compound, space group, method, result, lab value
TeO3, Pnma, r2SCAN+rVV10, ΔE_f -0.99 eV/atom, "TeO3 (R-3c): formation enthalpy -348 kJ/mol, or -0.902 eV/atom (298 K)"
Pb₂O₃(102̄)/PbZrO₃(011) interface, -, r2SCAN+rVV10 with HSE06 band edges, E_v(Pb₂O₃) - E_v(PbZrO₃) 0.116 eV; E_c(Pb₂O₃) - E_c(PbZrO₃) -1.43 eV, -